Within r²SCAN, LiNiRhGa4 in P4/mmm is found to have a mass per unit volume of 7.55 g/cm^3, a signed distance to the hull of all other phases (positive above) of 8 meV/atom, an E_coh of 3.78 eV atom⁻¹ and a density of states at the Fermi energy of 0.38 per eV per atom.